DFT results

compound	symmetry	case	functional	remark	PL FWHM (300 K, hole capture, initial charge -1) [eV]
YAl3N4	Cm	Fe on Al's site, an ordered alloy, on the 2a site with 4 N neighbours at a mean 1.96 Å	DD-RSH-CAM	this method missed its lab check on levels	0.62